Computed values

Formula; Space group; Case; Theory; Average nearest-neighbor distance [Å]; Mean bond length between the Ca site and its 12 nearest neighbours [Å]
Ca2BiSbO6; C2/m; on the lattice of Ba2BiSbO6; GGA-PBEsol; 2.170; 3.042